compound & space group & case & method & remark & result \\
\hline
gaseous Ge(OtBu) & - & name: (tert-butoxo)germanium & ωB97M-V//ωB97X-D3(BJ) & not checked against measurements & adiabatic ionization energy (AIE) 6.11 eV \\
polar orthorhombic (Pca2_1) Hf0.5Zr0.5O2, Gd on 6.25% of cation sites, Ce on 3.12% of cation sites, compensating O vacancies on 1.56% of O sites & - & zero pressure, single Zr15Hf14Gd2CeO63 SQS realization, uniform (no nucleation or domain walls) switching via Pbcm with through-plane O displacement past the cations & DFT-PBEsol & not checked against measurements & energy barrier for polarization reversal 143.0 meV per formula unit; E_reversed − E_initial (dopants fixed in place) 17.6 meV per formula unit; half of the polarisation reversal 2P_s along the c-axis 67.9 μC/cm² \\
SrSnP & #129 & DFT-r2SCAN optimised crystal structure & r2SCAN+SOC + Boltzmann transport with a constant mean free path & the same calculation in r2SCAN missed its lab check; without dispersion, so weakly bound layers or chains may lie too far apart; so anisotropic that a polycrystal's value can lie far from the mean & normal Hall coefficient at 295 K (low field along a, negative for n-type conduction) 2.13 ×10⁻¹⁰ m³/C; low-field ordinary Hall coefficient R_H at 295 K for B ∥ c -2.78 ×10⁻¹⁰ m³/C; direction-averaged initial slope dρ_H/dB of the ordinary Hall resistivity at 295 K (negative if electron-like) 0.492 ×10⁻¹⁰ m³/C \\
Si in place of one Rh atom 4.3 Å below the Al/Rh-terminated RhAl(110) surface & - & - & r2SCAN+rVV10 on rescaled rev-vdW-DF2 geometries & the same calculation in rev-vdW-DF2 missed its lab check on pure metals & substitutional formation energy E_form (Si supplied by solid silicon, Rh removed to solid rhodium) 3.75 eV \\
tetragonal SrTiO3 & - & substitutional Al impurity at the Ti site (Al_Ti), charge +1, spin 1, about C1 symmetry, nucleus: O with 2 Ti at 1.96 Å and 2 Sr at 2.62 to 2.71 Å, 2.71 Å from the atom with the most spin, mean of 2 alike & DD-PBE0 on HSE06 geometries & some of the distortion may be the host's own & isotropic hyperfine parameter a for ¹⁷O -4.16 MHz; ¹⁷O dipolar hyperfine coupling T (A∥ = a_iso + 2T) -5.65 MHz; oxygen-17 quadrupole coupling constant (QCC) -1.49 MHz; Voronoi spin population of the atom 0.066 electrons \\
gaseous InCl3⁻ & - & doublet, anion of: indium trichloride & ωB97X-D3(BJ) & - & Hirshfeld charge of the indium atom 0.25 e; partial charge per Cl atom (Hirshfeld) -0.41 e; net Hirshfeld spin population at the In site 0.69; Hirshfeld ρ_s per Cl atom 0.10 \\
SiHOCH(CH3)2(a) → SiOCH(CH3)2(a) + H(a) on the Si-terminated (111) face of TiSi2, Strukturbericht C54 & - & - & optB88-vdW//rev-vdW-DF2 & the same calculation in rev-vdW-DF2 missed its lab check & energy barrier for the surface reaction from the adsorbed initial state 0.68 eV \\
reaction N2H4* → 2 NH2* on Ir(111) precovered with 1.2 (MeCp) per nm² & - & slab cell with a surface area of 1.61 nm² & rev-vdW-DF2 & - & d_TS(N–N) of the breaking bond 1.87 Å; magnitude of the TS imaginary frequency with the slab atoms held fixed 338 cm-1; net Bader charge of the adsorbate at the transition state 0.01 e; ΔE_ZPE‡ for the forward reaction -0.09 eV \\
4H-SiC & #186 & N–O defect pair (N_C–O_i), most favourable atomic arrangement for each defect charge & DFT-HSE06 & not checked against measurements & lowest eigenvalue of the elastic dipole tensor in charge state -1, with the Fermi level at the VBM (positive for lattice expansion) 9.1 eV; intermediate principal value of the elastic dipole tensor (positive = expansive) for charge state -1, Fermi level at the VBM 9.7 eV; largest elastic dipole eigenvalue at charge -1, Fermi energy at the valence-band maximum (positive if the lattice expands) 12.0 eV \\
gas-phase dissociative ionization e⁻ + GeCpMe3 → GeCpMe2⁺ + CH3 + 2 e⁻ & - & - & PBE0-D3(BJ)//ωB97X-D3(BJ) & not checked against measurements & thermochemical threshold E_th(0 K) 8.99 eV \\
amorphous InGaZnO4 & - & Ga atom (bonded to 5 O; 3.82 Å from the defect) at an O vacancy (charge +2; the missing O was bonded to 2 In and 1 Zn; nearest metals Zn at 2.1 Å, In at 2.2 Å, In at 2.4 Å, Ga at 3.1 Å and Ga at 3.4 Å) & DFT-r2SCAN & such values missed their lab check; a learned potential made the glass & NQCC C_Q for Ga-71 -25.6 MHz; quadrupolar asymmetry 0.52 \\
a-InGaZnO (In:Ga:Zn = 10:1:1) & - & In atom (bonded to 4 O and 1 H; to 5 O without the defect; 2.01 Å from the defect) at an O vacancy holding one H (charge +1; as H on metal; the missing O was bonded to 4 In; nearest metals In at 2.2 Å, In at 2.2 Å, In at 2.5 Å, In at 3.1 Å and Zn at 3.4 Å) & DFT-r2SCAN & such values missed their lab check, which had only other elements; a learned potential made the glass; the sign means little, as η is near 1 & ¹¹⁵In NQCC (C_Q) -172 MHz; quadrupolar asymmetry 0.97 \\
gaseous InMe2(acac) & - & acac: acetylacetonato & PBE0-D3(BJ) & - & d_In-C (central atom-ligand bond) 2.140 Å; d_In-O (central atom-ligand bond) 2.169 Å; intrinsic atomic orbital (IAO) charge of the central In atom 1.12 e; Bader partial charge on the In centre 1.48 e \\
gaseous ZrCl2(NMe2)⁻ & - & singlet, anion of: dichloro(dimethylamido)zirconium & PBE0-D3(BJ)//ωB97X-D3(BJ) & - & relative electronic energy of the triplet (singlet = 0) 0.07 eV \\
crystalline Al(C6H15N)Br3 (C6H15N SMILES: CCN(CC)CC) & - & molecular crystal, space group Pna21, 4 formula units per primitive cell, an ordered model of a disordered crystal & rev-vdW-DF2 & - & crystal density 2.074 g/cm3; minimum cell length 7.365 Å; second-longest unit-cell edge 12.031 Å; largest unit cell dimension 13.294 Å \\
the gas-phase dissociation WCp2H2 → WCpH2 + Cp & - & - & r2SCAN-D4//ωB97X-D3(BJ) & not checked against measurements; a ground state's spin is unsure & D_0 5.31 eV \\
cleavage of chlorine from surface-bound WO2Cl2, with WO2Cl and Cl both staying adsorbed, on tetragonal WSi2(112) terminated by silicon & - & - & optB88-vdW//rev-vdW-DF2 & the same calculation in rev-vdW-DF2 missed its lab check; it probably has a faster way to split & energy barrier for the surface reaction from the adsorbed initial state 0.74 eV; saddle-point energy with respect to the gaseous reactant -2.23 eV \\
the reaction CH2CHCH2O* → CH2CHCH2* + O* on Ru(0001) & - & - & harmonic transition-state theory on RPBE//rev-vdW-DF2 & - & lg(k_fwd/s⁻¹) at 200 °C 7.3; lg(k_fwd/s⁻¹) at 300 °C 8.3; lg(k_fwd/s⁻¹) at 400 °C 9.1; common logarithm of the rate constant of the back reaction in s⁻¹ per site, at 300 °C and unit coverages 0.1 \\
nitrided SiO2 layer on the basal faces of 4H-SiC & - & C atom (bonded to 4 Si at 1.72 to 1.85 Å; 7.1 Å from the defect's centre; 1.8 Å into the 4H-SiC from the interface at the Si face (0001) of 4H-SiC) at interstitial H (charge -1; 5.3 Å into the amorphous SiO2 from the interface at the Si face (0001) of 4H-SiC) in a stack & r2SCAN ΔSCF on HSE06 geometries & atoms' shifts narrowly missed their lab check; one small model of the interface; atoms move off their sites & C 1s binding energy shift with respect to the average in the interior of defect-free 4H-SiC -1.53 eV \\
clean Si-Co-Si trilayer-terminated CoSi2(111) & - & surface Si atom (bonded to 3 Co and Si, and to N of the adsorbate; 0.1 Å above the adsorbate-free surface's top heavy atom) beside reacted SiH3(NEt2) (split into C4H12NSi (on Co and Si) and H (on Co and Si)), coverage 0.91 × 10¹⁴ cm⁻² & r2SCAN+rVV10 & other products may be lower & smallest bonded Si–Co distance 2.27 Å; longest Si–Co bond length 2.32 Å; bond length d(Si-Si) 2.61 Å; Si–N(ads) bond length 1.97 Å \\
layer of O adatoms on the Si-terminated (10-12) surface of NbSi2 & - & slab cell with a surface area of 1.53 nm² & optB88-vdW//rev-vdW-DF2 & not checked against measurements; the surface itself rearranges; at best metastable in rev-vdW-DF2; may be far too high, as forms that rebuild the surface were set aside & average formation energy per adsorbed species at 21.5 per square nanometre, relative to O2 in the gas phase -3.67 eV \\
one Ca atom on free-standing monolayer 1H-WS2 with one S vacancy in the upper face & - & - & RPBE on r2SCAN+rVV10 geometries & not checked against measurements; assumes that the spin changes freely & penetration barrier from above, relative to the landing site 8.83 eV; permeation barrier through the sheet from the lower side, relative to the adsorption site where the atom lands 7.51 eV \\
gas-phase dissociation Mo(EtCp)(CO)(NO)⁻ → Mo(CO)(NO)⁻ + EtCp & - & - & ωB97M-V//ωB97X-D3(BJ) & not checked against measurements; spin-contaminated & D(0 K) 4.87 eV \\
Rh & #225 & vacancy-mediated jump of one Mg solute atom into an adjacent vacant Rh site, 2.69 Å hop along (0, 0.5, 0.5) in fractional coordinates & RPBE + a wind-force scattering model & the same calculation in r2SCAN missed its lab check; its sign is often wrong in transition metals & electron-wind coefficient K = Z*_wind ρ for current along the jump (negative for a push along the electron flow) 27 μΩ cm \\
hydroxylated bixbyite In2O3(111), with 3.4 bridging OH per nm², after replacing 2.3 OH per nm² by Br & - & 1.78 nm² cell & HSE06//r2SCAN+rVV10 & - & change in vacuum level on surface modification, aligned to the potential in the slab interior 1.31 eV \\
pair of neutral O and Os atoms in vacuum & - & lowest state found, E(AB) − E(A) − E(B) & scalar-relativistic Hartree-Fock & not checked against measurements; lacks spin-orbit coupling, which matters here & interatomic potential energy U(r) at r = 0.8 Å 148.9 eV; interatomic potential energy U(r) at r = 0.9 Å 83.69 eV; interatomic potential energy U(r) at r = 1 Å 46.93 eV; interatomic potential energy U(r) at r = 1.1 Å 25.64 eV; interatomic potential energy U(r) at r = 1.2 Å 13.22 eV; interatomic potential energy U(r) at r = 1.3 Å 6.191 eV \\
TiSi & Pnma & interstitial O & RPBE + defect scattering theory & not checked against measurements; only the initial slope, as a whole at.% may add far less & isotropic average of the dilute-limit defect resistivity per at.% 43.5 μΩ cm per at.% \\
gas-phase reaction MoH6 + NH3 → MoH5(NH2) + H2 & - & - & PBE0-D3(BJ) & not checked against measurements; the reactants first form a complex; the barrier from the reactants' complex may be much higher & one-step enthalpic barrier at 298 K, measured from the isolated reactants -29.1 kJ mol⁻¹; activation entropy at 298 K and 1 bar for a single step, relative to separated reactants -132 J/(mol K) \\
an isolated pair of neutral Ne and Re atoms & - & lowest electronic state found, spin-unrestricted & scalar-relativistic CCSD(T) & unlike r2SCAN's & excess of α over β electrons at an interatomic distance of 0.6 Å 1; excess of α over β electrons at an interatomic distance of 1.2 Å 1; excess of α over β electrons at an interatomic distance of 1.6 Å 5 \\
pair of neutral Mn and Tc atoms in vacuum & - & lowest state found, E(AB) − E(A) − E(B) & scalar-relativistic CCSD(T) & not checked against measurements & interatomic potential energy U(r) at r = 0.3 Å 7126.3 eV; interatomic potential energy U(r) at r = 0.35 Å 4760.0 eV; interatomic potential energy U(r) at r = 0.4 Å 3319.7 eV; interatomic potential energy U(r) at r = 0.45 Å 2377.3 eV; interatomic potential energy U(r) at r = 0.5 Å 1740.8 eV; interatomic potential energy U(r) at r = 0.6 Å 978.2 eV \\
α-Al2O3 & - & substitutional Ag impurity at the Al site (Ag_Al), most favourable atomic arrangement for each defect charge & DFT-r2SCAN & not checked against measurements & transition level ε(1-/0) measured from the VBM 2.40 eV; pressure coefficient of the (0/-1) transition level relative to the valence band maximum 15 meV/GPa; pressure coefficient of the (0/-1) transition level relative to the conduction band, as depth below the CBM 35 meV/GPa \\
R3m-phase InGaZnO4 doped on the In site at W/(W + In) = 11.1 at.% (1.4×10²¹ W atoms/cm³) & - & host crystal with unmixed Ga and Zn layers at its undoped r2SCAN lattice constants, regularly spaced neutral dopants on sites with mirror symmetry only, without spin-orbit effects & TASK on r2SCAN geometries & not checked against measurements; dopant states pin the Fermi level, so the carrier count is an estimate & VBM energy of the doped crystal relative to the pristine VBM, after alignment at the host cores -0.015 eV; Bloch character retained by the valence band edge 99 %; W character of the VBM 0.1 %; minority-spin VBM minus majority-spin VBM 0.002 eV; shift of the conduction band minimum on doping, referenced to the host atomic cores 0.027 eV; Bloch spectral weight of the CB edge 72 % \\